OH-terminated α-cristobalite SiO₂(101) bearing 4.9 single Si–OH groups per square nanometer, C atom (in C9H17HfN2O3; bonded to 2 H, N and O) of the adsorbed product of the step O-Hf(C5H5)(NMe2)2* + O3 → O-Hf(C5H5)(NMe2)(NMeCH2-OOOH)* (earlier: HfCp(NMe2)3 binds at O-H and loses NMe2 as HNMe2), areal coverage of 0.61 per square nanometer; PBEsol ΔSCF on r²SCAN+rVV10 geometries (remark: its lab check passed, but had no case like this; the product may have lower forms); C 1s XPS peak position on a binding-energy scale zeroed at the adsorbate-free surface's vacuum level and calibrated with one measured line: 292.62 eV
gaseous SiMe2(SH), name: dimethyl(sulfanyl)silicon; ωB97M-V without VV10//ωB97X-D3(BJ) (remark: not checked against measurements); isotropic static electronic polarizability: 12.0 Å³
4H-silicon carbide, B replacing Si, 4H polytype, charge -1, on the Si site with 4 C at 1.89 to 1.90 Å, atom: Si with 4 C at 1.88 to 1.91 Å, 3.0 Å from the defect; PBEsol ΔSCF on r²SCAN geometries (remark: such values missed their lab check; the frozen core may make Si's shifts 10 to 20% too large); Si 2p core-level shift relative to the same site in the perfect crystal: -0.48 eV; Si 2p core-level binding energy shift relative to the average over Si sites in the perfect crystal: -0.46 eV
pristine W(110), C atom (bonded to 2 C and S, and to W of the surface) of intact adsorbed PhSH, areal coverage of 0.88 per square nanometer; r²SCAN ΔSCF on r²SCAN+rVV10 geometries (remark: not checked against measurements; at best metastable, as a reacted form is lower); core-level C 1s binding-energy shift (relative to C bonded to 2 C and S in gaseous PhSH, after adding the adsorbate-free surface's work function): -1.54 eV; initial-state part of the C 1s shift (relative to C bonded to 2 C and S in gaseous PhSH, after adding the adsorbate-free surface's work function): 1.38 eV; final-state (screening) part of the C 1s shift (relative to C bonded to 2 C and S in gaseous PhSH, after adding the adsorbate-free surface's work function): -2.92 eV
gas-phase reaction Hf(CH3O)(MeCp)2(CH3) + C6H5OH → Hf(OC6H5)(CH3O)(MeCp)(CH3) + MeCpH, second reactant: a molecular model of a phenolic hydroxyl; surface modeled: an oxidised carbon mask, or a resist; MeCpH: 1-methylcyclopentadiene; transition-state theory with Eckart tunneling on ωB97M-V//ωB97X-D3(BJ) (remark: not checked against measurements; part of the path wasn't followed, so the barrier may be higher); log10(k_∞/cm³ molecule⁻¹ s⁻¹) at 100 °C: -23.3; log10(k_∞/cm³ molecule⁻¹ s⁻¹) at 200 °C: -21.9; log10(k_∞/cm³ molecule⁻¹ s⁻¹) at 300 °C: -21.0; log10(k_∞/cm³ molecule⁻¹ s⁻¹) at 400 °C: -20.3
amorphous In-Zn-O with In:Zn = 1:2, Zn atom (bonded to 4 O; to 3 O without the defect; 2.39 Å from the defect) at interstitial H (charge -1; as a hydroxyl; nearest metals Zn at 2.3 Å, Zn at 2.4 Å, Zn at 2.5 Å, In at 2.8 Å and Zn at 3.0 Å); r2SCAN (remark: such values missed their lab check; a learned potential made the glass; metals trap two of the electrons, and in HSE06 such forms are almost never as stable as charge +1); ⁶⁷Zn quadrupolar coupling constant C_Q: 13.7 MHz; quadrupolar asymmetry: 0.48
zinc-blende gallium arsenide [F4̄3m, cubic], La replacing Ga, 1×10²⁰ cm⁻³ neutral defects, La displaced from the lattice site after relaxation; r²SCAN + T-matrix and Boltzmann transport (remark: this method missed its lab check; rough, as an atom is too loosely held to be harmonic); average defect scattering rate of 0.5 THz phonons from mass contrast alone: 0.011 ns⁻¹; average defect scattering rate of 1 THz phonons from mass contrast alone: 0.27 ns⁻¹; average defect scattering rate of 1.5 THz phonons from mass contrast alone: 3.4 ns⁻¹; average defect scattering rate of 2 THz phonons from mass contrast alone: 31 ns⁻¹; average defect scattering rate of 3 THz phonons from mass contrast alone: 15 ns⁻¹; average defect scattering rate of 4 THz phonons from mass contrast alone: 3.9 ns⁻¹
wurtzite AlN alloyed with Li and Ti at 8.33% and 16.7% of the cation sites, respectively, zero stress, one Al₃₆Ti₈Li₄N₄₈ special quasirandom structure (SQS); PBEsol (remark: not checked against measurements); unit-cell edge length a: 3.165 Å; cell length c: 4.956 Å
clean GaN(0001̄)-(2×2) with Ga adatoms, reaction GaCl3(g) → GaCl2* + Cl* (dissociative adsorption; GaCl2 goes to the N rest atom and Cl to the Ga adatom) at an adatom and the nearest rest atom (bare Ga and bare N), surface cell area 1.05 nm²; r²SCAN+rVV10; product-state bond length of the newly formed Ga–N bond: 1.95 Å; product-state bond length of the newly formed Cl–Ga bond: 2.13 Å
silicon-I, substitutional H; DD-RSH-CAM (remark: a charge may not be stable; this method missed its lab check); (-2/-1) double acceptor level above the valence band: 1.08 eV; (-2/-1) double acceptor level below the conduction band: 0.01 eV
the gas-phase reaction SiMe2Cl2 + HF → SiMe2FCl + HCl; CCSD(T)//PBE0-D3(BJ); reaction enthalpy at 298 K: -47.3 kJ mol⁻¹
gaseous Zr(SH)3, name: tris(sulfanyl)zirconium; binary-encounter-Bethe (BEB) theory on Hartree-Fock orbitals with an ωB97M-V threshold (remark: not checked against measurements; Hartree-Fock's electronic state may differ from DFT's); maximum total ionisation cross section by electron impact: 16.3 Å²; electron impact energy at maximum σ_ion: 62 eV
monoclinic hafnium oxide, interstitial Co, spin magnetic moments of 2 and 1 μB in charge states +3 and +2, respectively; DD-r²SCAN (remark: a real capture probably passes through an excited state; the host also self-traps holes; such barriers missed their lab check, and real ones can be far lower); classical activation energy for hole capture at charge +2, from the CC diagram: 0.11 eV; Marcus activation energy for hole capture by the defect in charge state +2: 0.10 eV
pristine Mo(110), C atom (in C10H14CuO4; bonded to O and 2 C, and to Mo of the surface; one of 2 alike) of the adsorbed product of the step Cu(acac)2 → Cu(acac)* + acac*, areal coverage of 0.89 per square nanometer; r²SCAN ΔSCF on r²SCAN+rVV10 geometries (remark: its lab check passed, but had no case like this; the product may have lower forms); binding energy E_b of the carbon 1s level with respect to the Fermi energy after calibration to one experimental line: 285.96 eV
Ruddlesden-Popper Sr2TiO4 with 4 Ba for Sr in 4 formula units, lowest arrangement found, stress-free, space group P4/nmm; r²SCAN+rVV10 (remark: not checked against measurements); max. O displacement from ideal site: 0.14 Å
amorphous indium gallium zinc oxide with an atomic ratio of In:Ga:Zn = 4:2:3, In atom (bonded to 6 O; 3.22 Å from the defect) at an O vacancy holding one H (charge +1; as H on metal; the missing O was bonded to 3 In; nearest metals In at 2.0 Å, In at 2.2 Å, In at 2.2 Å, Ga at 3.0 Å and Zn at 3.1 Å); r2SCAN (remark: not checked against measurements; a learned potential made the glass; without the cell's charged background, about 0.2 eV higher per unit of positive charge; with the core hole its sign may differ); In 1s binding energy shift in the initial-state approximation, relative to the In mean in the pristine film: -0.11 eV; initial-state indium 1s core-electron binding energy minus that of the same atom without the defect: 0.05 eV